DFT results

TiBiO3 (Pm-3m) by PBE => unit-cell parameter a 3.966 angstrom, calculated density 8.114 g cm⁻³, average distance from each atom to its closest neighbor 2.147 angstrom